Calculated properties

[r²SCAN] LaAsS in Pnma, (100) surface, ending in S over La: surface energy = 0.5 J/m2
[r2SCAN+U] MnSnF4 (1-11) in P-1, triclinic, outermost layer F, subsurface F and F: surface energy = 0.3 J/m2
[r²SCAN] zinc titanium nitride (101) in I-42d, tetragonal, outermost layer half a plane of N, subsurface Zn: surface energy = 2.4 J/m2
[r²SCAN] LaCo2B2 (103) in I4/mmm, tetragonal, outermost layer Co, subsurface LaB2: surface energy = 1.9 J/m2
[r²SCAN] Hf5TiN6 (10-1) in C2/m, monoclinic, outermost layer Hf5TiN6, subsurface Hf5TiN6: surface energy = 1.6 J/m2
[r2SCAN+rVV10] AgBi2F12 (101) in P-1, triclinic, outermost layer F, subsurface F and F: surface energy = 0.2 J/m2
[r²SCAN] CrSnO4 in P21/c, (11-1) surface, ending in O over O and Cr2Sn2O4: surface energy = 0.9 J/m2
[r²SCAN] molybdenum mononitride (100) in Pnma, orthorhombic, outermost layer N, subsurface 2 Mo: surface energy = 2.8 J/m2
[r²SCAN] Rh2CrSn (112) in I4/mmm, tetragonal, outermost layer Rh2CrSn, subsurface Rh2CrSn: surface energy = 1.6 J/m2
[r²SCAN] α-Zr2O(PO4)2 in C2/m, (001) surface, ending in ZrO3 over OP: surface energy = 0.8 J/m2
[r2SCAN+U] AgCoF3 (11-20) in R-3c, rhombohedral, outermost layer 2 F, subsurface F: surface energy = 0.6 J/m2
[r²SCAN] MgTi4N5 (001) in Immm, orthorhombic, outermost layer half a plane of MgN, subsurface TiN: surface energy = 2.0 J/m2
[r²SCAN] ε-Fe2N in P-31m, (10-10) surface, ending in half a plane of Fe2N over Fe2N and Fe2N: surface energy = 1.5 J/m2
[r²SCAN] Sc7C5 (101) in C2/m, monoclinic, outermost layer Sc, subsurface Sc and Sc: surface energy = 0.9 J/m2
[r²SCAN] La2ZnSnO6 (11-20) in R-3, rhombohedral, outermost layer 2 O, subsurface O: surface energy = 1.1 J/m2
[r²SCAN] Ba3Sc4O9 in R-3, (0001) surface, ending in Sc over 3 O: surface energy = 1.6 J/m2